We ran r²SCAN+D4 on 8H-ZnS and found that its theoretical band gap is 2.77 eV. In the lab, it shows a band gap of 3.83 eV (8H). When Ca$_2$La$_4$Sn$_2$CN (No. 139) is calculated with DFT-HSE06, the theoretical band gap is 0.00 eV. We ran DFT-PBEsol on SbAlNP (P2221) and found that its theoretical band gap is 0.00 eV. We ran revTPSS on Nb$_4$CN$_3$ (No. 35) and found that its theoretical band gap is 0.00 eV. When K$_3$MgCoBiO$_6$ (No. 5) is calculated with PBEsol+SOC, the theoretical band gap is 0.00 eV. We ran DFT-r2SCAN on TlNiF6 (R-3) and found that its theoretical band gap is 0.00 eV. We ran rVV10 on PSI (C2/m) and found that its theoretical band gap is 0.90 eV. We ran HISS+SOC on Ba$_2$AuSb (No. 123) (with the lattice vectors of Sr$_2$AuSb) and found that its theoretical band gap is 0.00 eV. When TlCdRhCl$_6$ (No. 149) ((10$\bar{1}$0)-plane biaxial strain: +0.5%) is calculated with DFT-PBEsol, the theoretical band gap is 1.55 eV. When Ag$_2$TlBiI$_4$Br$_2$ (No. 1) (with the lattice vectors of Na$_2$TlBiI$_4$Br$_2$) is calculated with PBEsol+D3(BJ) (remark: doubtful: this method may have relaxed the cell to another structure than the given one), the theoretical band gap is 1.37 eV. We ran r²SCAN+rVV10 on Ti2ZrVGe2 (P-4m2) (-1.5% biaxial strain in the (001) plane) and found that its theoretical band gap is 0.00 eV. When alpha-ThSi2-type LaGe$_2$ (+1% uniaxial deformation along [001]) is calculated with DFT-HSE06, the theoretical band gap is 0.00 eV. Experiment gives unstrained LaGe2 (ThSi2 type (tI12), I41/amd) a band gap of 0 eV (a metal, no gap). We ran MGGAC on Sn$_4$S$_7$Se (No. 160) and found that its theoretical band gap is 1.84 eV. We ran DFT (LDA) on Ag$_2$GeS$_2$Te (No. 44) and found that its theoretical band gap is 0.00 eV. When Cu$_4$TiTe$_2$S$_2$ (No. 42) is calculated with HISS, the theoretical band gap is 1.71 eV. We ran HSE12s on BaPdF6 (Fm-3m) and found that its theoretical band gap is 5.31 eV. We ran DFT-r2SCAN on Ba5Ta4O15 (P-3m1) (+1% biaxial strain in the (0001) plane) and found that its theoretical band gap is 3.56 eV. Experimentally, unstrained Ba5Ta4O15 (layered perovskite type, P-3m1) has a band gap of 3.9 eV (powder). When α-WO$_3$ (No. 130) ((001)-plane biaxial strain: -2%) is calculated with DFT (LDA), the theoretical band gap is 1.26 eV. In the lab, unstrained WO3 (phase not stated) shows a band gap of 2.8 eV (indirect, approximate). We ran DFT-HSE06 on AgZnAlTe$_3$ (No. 1) and found that its theoretical band gap is 1.51 eV. When PdPt$_2$Bi$_2$ (No. 166) ((0001)-plane biaxial strain: +2%) is calculated with DFT-HSE06, the theoretical band gap is 0.00 eV. When Ba$_2$Zn$_2$As$_2$O (No. 139) is calculated with DFT-r2SCAN, the theoretical band gap is 0.00 eV. We ran SCAN+rVV10 on Y$_2$MoO$_2$ (No. 139) (remark: not the ground state) and found that its theoretical band gap is 0.00 eV. When MgCu$_2$SnTe$_4$ (No. 82) is calculated with HISS, the theoretical band gap is 0.96 eV. When Ta$_3$Mo$_3$Al$_2$C$_4$ (No. 156) is calculated with DFT (LDA), the theoretical band gap is 0.00 eV. We ran DFT-HSE06 on InScO$_2$ (No. 12) and found that its theoretical band gap is 0.00 eV. When Ge$_2$S$_3$Se (No. 164) is calculated with DFT-r2SCAN, the theoretical band gap is 0.61 eV. We ran DFT-r2SCAN on V3MoSi2 (Fmm2) (on the lattice of Ta3MoSi2) and found that its theoretical band gap is 0.00 eV. We ran v2-sregTM on SnSi$_2$Ge$_3$ (No. 44) and found that its theoretical band gap is 0.35 eV. We ran DFT (LDA) on LiTl2AlCl6 (Fm-3m) and found that its theoretical band gap is 3.85 eV. When InGa$_3$SbAs$_3$ (No. 38) is calculated with DFT-HSE06, the theoretical band gap is 0.67 eV. We ran vdW-DF-cx on Ta$_4$VN$_5$ (No. 187) and found that its theoretical band gap is 0.00 eV. When BaPtBiO$_6$ (No. 149) is calculated with DFT-HSE06, the theoretical band gap is 0.00 eV.